DFT results

Formula  Symmetry  System  Functional  Remark  Mean size of an atom's magnetic moment [μB]  Largest size of an atom's magnetic moment [μB]
TiSi (titanium monosilicide)  Pnma, no. 62  Ti randomly substituted for Si, 6.2 per 100 lattice sites, or 12% of the Si sites, begun with parallel moments  GGA-PBEsol  relaxed without spin  0.00  0.02
structurally amorphous Co2Si  -  melt-quenched, begun with parallel moments  GGA-PBEsol  a learned potential made the glass  0.38  1.46